Task: estimate the DFT (r2SCAN) result for PdCuGe in C2/m.
Answer: n(Pd 4d) per atom summed over filled states 9.3, occupied Pd 4d band centre relative to E_F -3.39 eV, n(Cu 3d) per atom summed over filled states 9.7, occupied Cu 3d band centre relative to E_F -3.37 eV, n(Ge 4s) per atom summed over filled states 1.5 and occupied Ge 4s band centre relative to E_F -8.84 eV

Task: estimate the r²SCAN+rVV10 result for NaW₂O₂F₉ in P2/c.
Answer: n(W 5d) per atom summed over filled states 2.9, occupied W 5d band center relative to the valence band maximum -3.76 eV, n(O 2p) per atom summed over filled states 4.5, occupied O 2p band center relative to the valence band maximum -0.97 eV, n(F 2p) per atom summed over filled states 5.5 and occupied F 2p band center relative to the valence band maximum -2.46 eV

Task: estimate the DFT (r2SCAN) result for CaRh₂Ga₃ in P6/mmm.
Answer: n(Rh 4d) per atom summed over filled states 8.5, occupied Rh 4d band centre relative to E_F -2.68 eV, n(Ga 4s) per atom summed over filled states 1.1, occupied Ga 4s band centre relative to E_F -7.27 eV, n(Ga 4p) per atom summed over filled states 2.3 and occupied Ga 4p band centre relative to E_F -3.58 eV

Task: estimate the DFT (r2SCAN) result for Fe2IrSi in P4mm.
Answer: n(Fe 3d) per atom summed over filled states 6.8, occupied Fe 3d band centre relative to E_F -2.82 eV, n(Ir 5d) per atom summed over filled states 8.1, occupied Ir 5d band centre relative to E_F -3.94 eV, n(Si 3p) per atom summed over filled states 2.9 and occupied Si 3p band centre relative to E_F -5.55 eV

Task: estimate the DFT (r2SCAN) result for Y3CoSn in P21/m.
Answer: n(Y 4d) per atom summed over filled states 2.1, occupied Y 4d band centre relative to E_F -1.63 eV, n(Co 3d) per atom summed over filled states 7.8, occupied Co 3d band centre relative to E_F -1.94 eV, n(Sn 5s) per atom summed over filled states 1.3 and occupied Sn 5s band centre relative to E_F -7.54 eV

Task: estimate the DFT (r2SCAN) result for Yb3Co4Ge13 in Pm-3n.
Answer: n(Yb 5d) per atom summed over filled states 2.2, occupied Yb 5d band centre relative to E_F -4.91 eV, n(Yb 4f) per atom summed over filled states 13.7, occupied Yb 4f band centre relative to E_F -0.43 eV, n(Co 3d) per atom summed over filled states 8.0 and occupied Co 3d band centre relative to E_F -2.05 eV

Task: estimate the r²SCAN+rVV10 result for TlSb₃S₅ in P2₁/c.
Answer: n(Tl 6s) per atom summed over filled states 1.9, occupied Tl 6s band center relative to the valence band maximum -3.92 eV, n(Tl 6p) per atom summed over filled states 1.0, n(Sb 5s) per atom summed over filled states 1.8, occupied Sb 5s band center relative to the valence band maximum -8.14 eV and n(Sb 5p) per atom summed over filled states 2.4

Task: estimate the DFT (r2SCAN) result for Ti₅Ru₆As in Immm.
Answer: n(As 4p) per atom summed over filled states 3.5 and occupied As 4p band centre relative to E_F -6.00 eV

Q: What does DFT (r2SCAN) give for V4GaC2S in P-6m2?
A: The n(C 2p) per atom summed over filled states is 3.3, the occupied C 2p band centre relative to E_F is -4.73 eV, the n(S 3p) per atom summed over filled states is 4.5 and the occupied S 3p band centre relative to E_F is -5.98 eV.

Task: estimate the DFT (r2SCAN) result for Zr₂TaFe₈Al in R3m.
Answer: n(Al 3p) per atom summed over filled states 2.6 and occupied Al 3p band centre relative to E_F -3.27 eV

Task: estimate the DFT (r2SCAN) result for Mg₂Zn₂Ga in Immm.
Answer: n(Zn 3d) per atom summed over filled states 10, occupied Zn 3d band centre relative to E_F -8.11 eV, n(Ga 4s) per atom summed over filled states 1.6, occupied Ga 4s band centre relative to E_F -7.10 eV, n(Ga 4p) per atom summed over filled states 3.7 and occupied Ga 4p band centre relative to E_F -3.39 eV

Task: estimate the r²SCAN+rVV10 result for La₃Pd₃Bi₄ in I4̄3d.
Answer: n(La 5d) per atom summed over filled states 2.1, occupied La 5d band centre relative to E_F -2.01 eV, n(La 4f) per atom summed over filled states 0.2, occupied La 4f band centre relative to E_F -1.63 eV, n(Pd 4d) per atom summed over filled states 9.3 and occupied Pd 4d band centre relative to E_F -2.98 eV

Q: What does DFT (r2SCAN) give for TlCuNpS₃ in Cmcm?
A: The n(Np 5f) per atom summed over filled states is 4.0, the occupied Np 5f band center relative to the valence band maximum is -0.77 eV, the n(S 3p) per atom summed over filled states is 4.6 and the occupied S 3p band center relative to the valence band maximum is -2.72 eV.

Q: What does DFT (r2SCAN) give for Li6AsS5At in P1?
A: The n(As 4s) per atom summed over filled states is 1.4, the occupied As 4s band center relative to the valence band maximum is -12.71 eV, the n(As 4p) per atom summed over filled states is 2.7, the n(S 3p) per atom summed over filled states is 5.0, the occupied S 3p band center relative to the valence band maximum is -1.56 eV and the n(At 6p) per atom summed over filled states is 5.6.

Task: estimate the r²SCAN+rVV10 result for Cs₆H₅F in C2/m.
Answer: n(Cs 5p) per atom summed over filled states 6.0, occupied Cs 5p band center relative to the valence band maximum -8.35 eV, n(H 1s) per atom summed over filled states 1.6, occupied H 1s band center relative to the valence band maximum -0.59 eV, n(F 2p) per atom summed over filled states 5.8 and occupied F 2p band center relative to the valence band maximum -3.42 eV

Q: What does r²SCAN+U give for Cs2U3MoO12 in R-3m?
A: The n(Cs 5p) per atom summed over filled states is 6.0, the occupied Cs 5p band center relative to the valence band maximum is -8.14 eV, the n(U 6d) per atom summed over filled states is 1.7, the occupied U 6d band center relative to the valence band maximum is -4.59 eV, the n(U 5f) per atom summed over filled states is 2.4 and the occupied U 5f band center relative to the valence band maximum is -3.27 eV.

Task: estimate the DFT (r2SCAN) result for SrCo₂Si in R3̄m.
Answer: n(Co 3d) per atom summed over filled states 7.9, occupied Co 3d band centre relative to E_F -2.56 eV, n(Si 3p) per atom summed over filled states 3.6 and occupied Si 3p band centre relative to E_F -3.32 eV

Task: estimate the DFT (r2SCAN) result for Tl₃B₃S₁₀ in P1̄.
Answer: n(Tl 6s) per atom summed over filled states 1.9, occupied Tl 6s band center relative to the valence band maximum -4.33 eV, n(Tl 6p) per atom summed over filled states 0.9, n(B 2p) per atom summed over filled states 2.3, n(S 3p) per atom summed over filled states 4.3 and occupied S 3p band center relative to the valence band maximum -3.30 eV

Q: What does r²SCAN+U give for Ca₂Fe₃Sb(PO₄)₆ in R3?
A: The n(Fe 3d) per atom summed over filled states is 5.6, the occupied Fe 3d band center relative to the valence band maximum is -5.81 eV, the n(Sb 5s) per atom summed over filled states is 0.7, the occupied Sb 5s band center relative to the valence band maximum is -10.55 eV, the n(Sb 5p) per atom summed over filled states is 1.1 and the occupied Sb 5p band center relative to the valence band maximum is -7.31 eV.

Task: estimate the DFT (r2SCAN) result for Sr₂Zn₃InGe₄ in P4̄m2.
Answer: n(Ge 4s) per atom summed over filled states 1.6, occupied Ge 4s band centre relative to E_F -8.60 eV, n(Ge 4p) per atom summed over filled states 3.6 and occupied Ge 4p band centre relative to E_F -2.97 eV

Task: estimate the DFT (r2SCAN) result for Ti₄SiC₂Sb in P6̄m2.
Answer: n(Ti 3d) per atom summed over filled states 2.9, occupied Ti 3d band centre relative to E_F -2.69 eV, n(Si 3p) per atom summed over filled states 2.9, occupied Si 3p band centre relative to E_F -3.03 eV, n(C 2p) per atom summed over filled states 3.4 and occupied C 2p band centre relative to E_F -3.67 eV

Q: What does DFT (r2SCAN) give for Sr2Cu4ZnSi3 in P-4m2?
A: The n(Cu 3d) per atom summed over filled states is 9.7, the occupied Cu 3d band centre relative to E_F is -3.46 eV, the n(Zn 3d) per atom summed over filled states is 10, the occupied Zn 3d band centre relative to E_F is -7.61 eV, the n(Si 3p) per atom summed over filled states is 3.6 and the occupied Si 3p band centre relative to E_F is -2.70 eV.

Q: What does r²SCAN+rVV10 give for LiInSnCl₄ in P2₁/m?
A: The n(In 5s) per atom summed over filled states is 1.9, the occupied In 5s band center relative to the valence band maximum is -1.85 eV, the n(In 5p) per atom summed over filled states is 0.8, the n(Sn 5s) per atom summed over filled states is 1.8, the occupied Sn 5s band center relative to the valence band maximum is -4.95 eV and the n(Sn 5p) per atom summed over filled states is 1.4.

Q: What does r²SCAN+rVV10 give for Ag₂HgSiSe₄ in I4̄2m?
A: The n(Ag 4d) per atom summed over filled states is 9.8, the occupied Ag 4d band center relative to the valence band maximum is -3.40 eV, the n(Hg 5d) per atom summed over filled states is 10, the occupied Hg 5d band center relative to the valence band maximum is -6.89 eV, the n(Si 3p) per atom summed over filled states is 2.2 and the n(Se 4p) per atom summed over filled states is 4.7.

Task: estimate the DFT (r2SCAN) result for Ag₃OF₂ in C2/m.
Answer: n(Ag 4d) per atom summed over filled states 9.7, occupied Ag 4d band center relative to the valence band maximum -2.53 eV, n(O 2p) per atom summed over filled states 5.0, occupied O 2p band center relative to the valence band maximum -3.53 eV, n(F 2p) per atom summed over filled states 5.7 and occupied F 2p band center relative to the valence band maximum -4.53 eV

Q: What does r²SCAN+U give for Cs₃Li₂PuBr₈ in P3̄m1?
A: The n(Cs 5p) per atom summed over filled states is 6.0, the occupied Cs 5p band center relative to the valence band maximum is -7.36 eV, the n(Pu 6d) per atom summed over filled states is 2.0, the n(Pu 5f) per atom summed over filled states is 5.3, the occupied Pu 5f band center relative to the valence band maximum is -0.77 eV and the n(Br 4p) per atom summed over filled states is 5.6.

Q: What does DFT (r2SCAN) give for beta-palladium monohydride?
A: The n(Pd 4d) per atom summed over filled states is 9.4, the occupied Pd 4d band centre relative to E_F is -2.80 eV, the n(H 1s) per atom summed over filled states is 1.1 and the occupied H 1s band centre relative to E_F is -7.23 eV.

Q: What does r²SCAN+U give for LiCo(CO3)(PO4) in P21?
A: The n(O 2p) per atom summed over filled states is 4.8 and the occupied O 2p band center relative to the valence band maximum is -3.03 eV.

Q: What does r²SCAN+rVV10 give for FrLuTe₄ in P4/nbm?
A: The n(Lu 5d) per atom summed over filled states is 2.0, the n(Lu 4f) per atom summed over filled states is 14, the occupied Lu 4f band center relative to the valence band maximum is -5.85 eV, the n(Te 5s) per atom summed over filled states is 1.8, the occupied Te 5s band center relative to the valence band maximum is -11.68 eV and the n(Te 5p) per atom summed over filled states is 4.4.

Task: estimate the r²SCAN+U result for Nd₂CoMnO₆ in P2₁/c.
Answer: n(O 2p) per atom summed over filled states 5.0 and occupied O 2p band center relative to the valence band maximum -2.94 eV

Q: What does r²SCAN+rVV10 give for orthorhombic BiSbSe3 in Pnma?
A: The n(Bi 6s) per atom summed over filled states is 2.0, the occupied Bi 6s band center relative to the valence band maximum is -10.27 eV, the n(Bi 6p) per atom summed over filled states is 2.3, the n(Sb 5s) per atom summed over filled states is 1.9, the occupied Sb 5s band center relative to the valence band maximum is -8.18 eV and the n(Sb 5p) per atom summed over filled states is 2.5.

Q: What does DFT (r2SCAN) give for YPtZn₃ in P2₁/m?
A: The n(Y 4d) per atom summed over filled states is 2.5, the occupied Y 4d band centre relative to E_F is -2.72 eV, the n(Pt 5d) per atom summed over filled states is 9.2, the occupied Pt 5d band centre relative to E_F is -3.52 eV, the n(Zn 3d) per atom summed over filled states is 10 and the occupied Zn 3d band centre relative to E_F is -7.58 eV.